Computed values

| Compound | Space group | System | Theory | Result |
|---|---|---|---|---|
| CaGeTe2 | R-3m | point defect As(Te), 1 in 14 | DFT-HSE06 | calculated largest gap near EF 1.984 eV; calculated energy gap between occupied and unoccupied states 0.000 eV |
| Hf2MoRu | P4/mmm | (110) surface, 4.6 Å film | DFT-r2SCAN | E_vac − EF 3.91 eV |
| (100)-oriented Ni2AuIn surface | I-4m2 | 7.6 Å film | DFT-PBEsol | calculated E_gap 0.00 eV |
| (010)-oriented AlBiS2 surface | P2/c | 10.5 Å film | rev-vdW-DF2 | DOS near EF (about ±0.2 eV) 0.108 states/eV per atom |